DD-RSH-CAM run on sphalerite TeZn, Mo_Zn finished: distance from the Mo atom to its nearest neighbour, Te (charge +2) = 2.63 Å, displacement of the Mo atom from the lattice site (charge +2) = 0.12 Å, distance from the Mo atom to its nearest neighbour, Te (charge +1) = 2.67 Å, displacement of the Mo atom from the lattice site (charge +1) = 0.13 Å, distance from the Mo atom to its nearest neighbour, Zn (charge -1) = 2.71 Å, displacement of the Mo atom from the lattice site (charge -1) = 2.54 Å
PW6B95-D3(BJ)//ωB97X-D3(BJ) run on bimolecular gas-phase exchange WOF4 + SiH(CH3)3 → WH(O)F3 + SiF(CH3)3 (remark: not checked against measurements) finished: activation enthalpy at 298 K (from separated reactants, singlet path) = 49.5 kJ/mol
rev-vdW-DF2 on r2SCAN+rVV10 geometries run on one Ca atom on free-standing monolayer 1H-MoSe2 with O in place of one Se of the upper face (remark: the same calculation in r2SCAN+rVV10 missed its lab check) finished: binding energy (at its deepest site, against the free atom, positive if bound) = 2.15 eV, energy relative to the free atom (at the transition state for passing through) = 2.16 eV, energy relative to an adatom on the pristine sheet (at its deepest site) = -1.13 eV, energy relative to an adatom on the pristine sheet (at the transition state for passing through) = 3.18 eV
transition-state theory on r2SCAN+rVV10 run on glassy La2Si2O7, reaction Si-O + NH3 → Si-NH2 + H-O of one molecule with one Si-O bond, one 1.64 Å bond screened for low product energy, nearest neighbours 4 O for the attacked Si and 1 Si plus 2 La for the leaving O, whose remaining bonds lie 86° and 165° from this one (remark: not checked against measurements; a learned potential made the glass; other bonds change too; may be several orders of magnitude too high; the search is unsure in glasses with a metal; includes the molecule's move from another atom, where it may react more easily; rough, as the saddle's unstable mode wasn't resolved; no tunnelling or back reaction) finished: log10 of the rate constant in s⁻¹ (once the molecule is beside the bond, 25 °C) = -35.2
DD-r2SCAN run on bixbyite In2O3 (Ia-3, cubic), Co_In, In site, CN = 6 (O), d_avg = 2.18 Å, M = 4 μB (q = 0), 3 μB (q = -1) finished: mass-weighted displacement ΔQ between the charge states (0/-1) = 1.61 amu^½ Å, largest displacement of an atom between the charge states (0/-1) = 0.17 Å
HSE06 on r2SCAN geometries run on amorphous Ga-Zn oxide (Ga:Zn = 5:1), O atom (bonded to 3 Ga and 1 Zn at 1.84 to 2.14 Å), defect-free, quenched sample 7 (remark: such values missed their lab check; a learned potential made the glass) finished: quadrupole coupling C_Q of ¹⁷O = 3.05 MHz
HSE run on 4H-CSi (P63mc, hexagonal), (S_C + C_i) complex, 4H structure, defect charge +1, electron spin 1/2, hexagonal carbon lattice position, roughly C1 symmetry finished: net spin on all the C atoms = 0.80 electrons, net spin on all the S atoms = 0.02 electrons, net spin on all the Si atoms = 0.18 electrons
r²SCAN run on a-InGaZnO (In:Ga:Zn = 1:1:2), Ga atom (bonded to 4 O; 3.61 Å from the defect) at an O vacancy holding one H (charge -1; as H on metal; the missing O was bonded to 1 In and 3 Zn; nearest metals Zn at 1.7 Å, In at 1.8 Å, Zn at 2.2 Å, Zn at 2.5 Å and Zn at 3.5 Å) (remark: not checked against measurements; a learned potential made the glass; it may ionize in a larger cell; metals trap two of the electrons, and in HSE06 such forms are almost never as stable as charge +1; without the cell's charged background, about 0.2 eV higher per unit of positive charge; with the core hole its sign may differ) finished: initial-state Ga 1s binding-energy shift (relative to its element's mean in the defect-free film) = -0.21 eV, initial-state Ga 1s binding-energy shift (relative to the same atom without the defect) = -0.01 eV
r2SCAN+rVV10 run on (NH2 + H)/AlN(10-10) at a coverage of one NH2 on each surface Al and one H on each surface N, reaction N-AlH2(NMe3)* + NH3 → N-AlH(NH2)(NMe3)* + H2 (co-reactant's ligand exchange; following N-H* + AlH3(NMe3) → N-AlH2(NMe3)* + H2; the grafted Al is bonded to one N and two NH2 of the surface), cell area 0.93 nm² (remark: other bonds change too) finished: zero-point correction to the reaction energy (from the separated reactants to the separated products) = -0.16 eV
r²SCAN run on a-InGaZnO (In:Ga:Zn = 1:1:4), Ga atom (bonded to 4 O; 3.85 Å from the defect) at an O vacancy with one H 4.2 Å away (charge -1; as H on metal; the missing O was bonded to 4 Zn; the metals nearest to the vacant site are Zn at 1.5 Å, Zn at 1.7 Å, In at 2.1 Å, Zn at 2.7 Å and Zn at 3.3 Å) (remark: such values missed their lab check; a learned potential made the glass; it may ionize in a larger cell; metals trap two of the electrons, and in HSE06 such forms are almost never as stable as charge +1) finished: quadrupole coupling C_Q of ⁷¹Ga = -13.7 MHz, field-gradient asymmetry η = 0.59
PBEsol on r2SCAN+rVV10 geometries run on short-circuited TiN(111)/Hf0.5Zr0.5O2(001)/TiN(111) capacitor with a polar Pca2_1 film and N-terminated electrodes, 8 cation planes thick, ordered alloy, rock-salt TiN strained to fit the film, abrupt single-domain model, polarization counted from cubic fluorite, with 1/2 O added and 1/2 H added for each outermost cation at its top interface (remark: not checked against measurements; an electrode reconstructed; such voltages were far off in lab checks, mostly with the wrong sign) finished: built-in voltage (top electron barrier minus bottom, at zero displacement field) = -0.34 V
RPBE//r2SCAN+rVV10 run on SiO2(101) surface (α-cristobalite) bearing 4.9 OH/nm² as single silanols, reaction O-AlMe2* + O3 → O-AlMe(OOOMe)* (oxidant's insertion; following O-H* + AlMe3 → O-AlMe2* + CH4; the grafted Al is bonded to one O and one OH of the surface), 1.63 nm² supercell (remark: not checked against measurements; the surface has already gained unpaired spins) finished: adsorption energy before reaction (negative if bound) = -0.43 eV
ωB97M-V//ωB97X-D3(BJ) run on reactant complex of the gas-phase ligand exchange Ta((CH3)3CN)(N(CH3)2)3 + Al(CH3)2Cl → Ta((CH3)3CN)(N(CH3)2)2Cl + Al(N(CH3)2)(CH3)2, spin multiplicity 1 (remark: not checked against measurements) finished: enthalpy at 298 K relative to the separated reactants = -153.0 kJ/mol
r2SCAN ΔSCF on r2SCAN+rVV10 geometries run on adsorbate-free Si(100) with buckled Si-Si dimers in a p(2×2) arrangement, C atom (bonded to 3 H and N; one of 8 alike) of intact adsorbed Ti(NMe2)4, adsorbed at an areal density of 0.85/nm² (remark: not checked against measurements; partly dissociated, with a bond stretched by over 18%) finished: core-level C 1s binding-energy shift (relative to C bonded to 3 H and N in gaseous Ti(NMe2)4, a mean over 8 such atoms) = -0.13 eV, initial-state part of the C 1s shift (relative to C bonded to 3 H and N in gaseous Ti(NMe2)4, a mean over 8 such atoms) = 1.62 eV, final-state (screening) part of the C 1s shift (relative to C bonded to 3 H and N in gaseous Ti(NMe2)4, a mean over 8 such atoms) = -1.75 eV
harmonic transition-state theory on RPBE//rev-vdW-DF2 run on surface step MoI4* + Zn* → MoI3* + ZnI* on an Mo(110) slab carrying 14.3 preadsorbed Zn atoms per nm², supercell area of 1.12 nm² (remark: the path's real top is probably higher; only an estimate, as no saddle converged; may be too fast, as any rise to the separated fragments isn't counted) finished: log10 of the forward rate constant in s⁻¹ (200 °C, per site at unit coverages) = 13.0, log10 of the forward rate constant in s⁻¹ (300 °C, per site at unit coverages) = 12.9, log10 of the forward rate constant in s⁻¹ (400 °C, per site at unit coverages) = 12.9
TASK on r2SCAN geometries run on Si-substituted AlAs (F-43m, Al-site dopant fraction 6.25%, dopant concentration 1.4×10²¹ cm⁻³), neutral dopants in a periodic supercell, undoped r2SCAN lattice parameters, without SOC (remark: not checked against measurements) finished: Fermi level above the conduction band edge (undoped host with as many electrons in rigid bands) = 0.521 eV, density of states at the Fermi level (undoped host with as many electrons in rigid bands) = 4.7e+21 per eV per cm³